DFT results

Compound  Symmetry  System  Method  Remark  Result
rutile MgF2  P4_2/mnm  Ba dopant on a Mg site  HSE06  -  zero phonon line (electron capture at charge +1) 9.15 eV; relaxation energy (electron capture at charge +1) 2.69 eV; mean phonon energy (electron capture at charge +1) 65 meV; lower bound on the Huang Rhys factor (electron capture at charge +1) 41.4; classical barrier to nonradiative capture (electron capture at charge +1) 3.87 eV; emission peak if radiative (electron capture at charge +1) 6.46 eV
zinc blende AlSb  -  Re dopant on an Al site  DD-RSH-CAM  -  zero phonon line (hole capture at charge -1) 1.40 eV; relaxation energy (hole capture at charge -1) 0.20 eV; mean phonon energy (hole capture at charge -1) 23 meV; lower bound on the Huang Rhys factor (hole capture at charge -1) 8.7; classical barrier to nonradiative capture (hole capture at charge -1) 1.76 eV; emission peak if radiative (hole capture at charge -1) 1.19 eV
ordered ZnSe0.25S0.75  P-43m  Ti dopant on a Zn site, ordered phase of the alloy  r2SCAN with HSE06 band edges  this method missed its lab check on levels  zero phonon line (hole capture at charge 0) 1.80 eV; relaxation energy (hole capture at charge 0) 0.37 eV; mean phonon energy (hole capture at charge 0) 34 meV; lower bound on the Huang Rhys factor (hole capture at charge 0) 11.0; classical barrier to nonradiative capture (hole capture at charge 0) 1.39 eV; emission width at 300 K (hole capture at charge 0) 0.35 eV
ordered Ga0.25Al0.75P  P-43m  Cr dopant on an Al site, ordered phase of the alloy  DD-RSH-CAM  this method missed its lab check on levels  zero phonon line (electron capture at charge 0) 1.35 eV; relaxation energy (electron capture at charge 0) 0.25 eV; mean phonon energy (electron capture at charge 0) 39 meV; lower bound on the Huang Rhys factor (electron capture at charge 0) 6.5; classical barrier to nonradiative capture (electron capture at charge 0) 1.22 eV; emission peak if radiative (electron capture at charge 0) 1.10 eV